We ran SevenNet-l3i5 (machine-learned potential) on rhombohedral Al2NP (space group R3m) and found that its energy of formation is -0.7 eV per atom. When orthorhombic Au2BaSe4Si (space group I222) is calculated with DFT-HSE06, the energy of formation is -0.9 eV per atom. We ran r2SCAN+SOC on Ag3BiS4 (space group I-42m) and found that its energy of formation is -0.1 eV per atom. When tetragonal CuScSe2 (space group P4/mmm) is calculated with DFT-HSE06 (remark: doubtful: it includes the strain energy of another functional's geometry), the energy of formation is -1.1 eV per atom. When orthorhombic Ba2Pt2Zn (space group Immm) is calculated with PET-OMat-S (machine-learned potential), the energy of formation is -0.7 eV per atom. We ran rMS-RPBEl on Ba4Au2CuAgAs4 (space group Imm2) (remark: doubtful: it includes the strain energy of another functional's geometry) and found that its energy of formation is -0.9 eV per atom. When orthorhombic HfO8Sn3 (space group Immm) is calculated with r2SCAN+rVV10 (remark: doubtful: it includes the strain energy of another functional's geometry), the energy of formation is -2.5 eV per atom. We ran LAK on triclinic Br5CdClIrRb (space group P1) (remark: doubtful: it includes the strain energy of another functional's geometry) and found that its energy of formation is -1.2 eV per atom. When tetragonal Cd4SrY (space group I-4m2) is calculated with DFT (LDA), the energy of formation is -0.2 eV per atom. When Z-phase TaCrN (space group P4/nmm) is calculated with DFT-HSE06, the energy of formation is -0.5 eV per atom. We ran DFT-r2SCAN on MnCo4InGa2 (space group Pmmm) (remark: doubtful) and found that its energy of formation is -0.1 eV per atom. When In4GaN2Sb3 (space group R3m) is calculated with r2SCAN+D3(BJ)-ATM, the energy of formation is 0.1 eV per atom. When cubic AgNi2Sb (space group Fm-3m) is calculated with MACE-MPA-0 (machine-learned potential), the energy of formation is 0.0 eV per atom. We ran r2SCAN+D4 on Sr4N2ClI (space group R-3m) (remark: doubtful: it includes the strain energy of another functional's geometry) and found that its energy of formation is -1.6 eV per atom. We ran r2SCAN+D3(BJ)-ATM on rhombohedral Cd6S5Se (space group R3m) (remark: doubtful: it includes the strain energy of another functional's geometry) and found that its energy of formation is -0.8 eV per atom. We ran r2SCAN+rVV10 on trigonal MoPt3Se2Te6 (space group P3m1) and found that its energy of formation is -0.1 eV per atom. When hexagonal IrLi (space group P-6m2) is calculated with vdW-DF, the energy of formation is -0.3 eV per atom. We ran rVV10 on rhombohedral Cs2O8PbSe2 (space group R-3m) (remark: doubtful: it includes the strain energy of another functional's geometry) and found that its energy of formation is -1.3 eV per atom. When tetragonal C4NbTa2V (space group P4/mmm) is calculated with DFT-HSE06 (remark: doubtful: it includes the strain energy of another functional's geometry), the energy of formation is -0.6 eV per atom. We ran DFT-PBEsol on rhombohedral Ge3Si5 (space group R3m) and found that its energy of formation is 0.0 eV per atom. When monoclinic Al3V2 (space group C2/m) is calculated with r2SCAN+SOC, the energy of formation is -0.3 eV per atom. When orthorhombic BrCl3Mg2 (space group Pmm2) is calculated with r2SCAN+D3(BJ), the energy of formation is -2.0 eV per atom. We ran AM05 on orthorhombic Cr2HfMo2Zr (space group Imm2) and found that its energy of formation is -0.1 eV per atom. We ran DFT-r2SCAN on cubic BiNbOs (space group F-43m) and found that its energy of formation is 0.0 eV per atom.